Computed values

With r2SCAN+rVV10//rev-vdW-DF2, we obtain for loss of a C atom from CC(O)O* to the Rh(100) surface, leaving CO2* + C* (remark: not checked against measurements) a reaction energy with each species adsorbed separately of -1.19 eV.
With RPBE//rev-vdW-DF2, we obtain for the surface reaction CHC(O)CCHO(ads) + O(ads) → CC(O)CCHO(ads) + OH(ads) on Ir(100) (remark: not checked against measurements) a reaction energy with each species adsorbed separately of 0.27 eV.
With RPBE//rev-vdW-DF2, we obtain for the reaction CH2NH2* → CH2NH* + H* on Si-terminated Mo5Si3(110) (remark: not checked against measurements) a reaction energy with each species adsorbed separately of -0.54 eV.
Calculations on the reaction Al(N(CH3)2)2(EtCp)* → Al(N(CH3)2)2* + (EtCp)* on Al-terminated Ni2Al3(10-11) with rev-vdW-DF2 (remark: this method puts whole depositions too far uphill; an adsorbate's ring lies on the surface, and has nearly left its metal) yield a reaction energy with each species adsorbed separately of -0.40 eV.
With HSE06-D3(BJ)//r2SCAN+rVV10, we obtain for the reaction O-H* + Sn(iPr)(NMe2)3 → O-Sn(iPr)(NMe2)2* + HNMe2 (first ligand exchange) on OH-terminated α-cristobalite SiO2(101) with 4.9 OH nm⁻² as single silanols (simulation box cross-sectional area: 1.63 nm2) (remark: not checked against measurements; other bonds change too) a reaction energy after byproduct desorption, relative to the separated reactants of -1.55 eV, an energy change on going from infinitely separated reactants to surface-bound products, before any desorb of -2.04 eV and a ΔE for desorption of the volatile product of 0.49 eV.
With optB88-vdW//rev-vdW-DF2, we obtain for the reaction AlH(CH3)2* → Al(CH3)2* + H* on Al-terminated Al3Ti(110) precovered with 17.1 Al per nm² (1.4 nm² cell) (remark: this method puts whole depositions too far uphill) a reaction energy with each species adsorbed separately of 0.31 eV.
Calculations on the reaction O-H* + Cu(hfac)(vtms) → O-Cu(vtms)* + Hhfac (first ligand exchange; vtms = vinyltrimethylsilane) on hydroxylated m-HfO2(-111) with 2.3 terminal and 2.3 bridging OH groups per nm² (slab model with a 1.31 nm² lateral cell) with rev-vdW-DF2//r2SCAN+rVV10 (remark: not checked against measurements) yield a net reaction energy including product desorption, from separated reactants to separated products of 0.71 eV, an energy of reaction from isolated reactants to isolated products, at the best site identified of -0.02 eV, a reaction energy excluding product desorption (separated reactants to adsorbed products) of 0.23 eV and an energy cost of desorbing the gaseous product from the surface of 0.48 eV.
Calculations on the reaction NH* → H* + N* on Al/Ni-terminated NiAl(110) precovered with 7.5 Al(CH3) per nm² (slab area 0.94 × 10⁻¹⁴ cm² per cell) with optB88-vdW//rev-vdW-DF2 (remark: not checked against measurements; an adsorbed state may be short-lived) yield a reaction energy with each species adsorbed separately of 0.80 eV.